According to PET-MAD-S 1.6 (machine-learned potential), Ta2TiAlN2 (P4/nmm) has a bulk modulus of 204 GPa.

According to HSE06, Sr2SnO2SeS (No. 8) ((100) in-plane biaxial strain of +0.5%) has a computed Eg (direct) of 3.078 eV.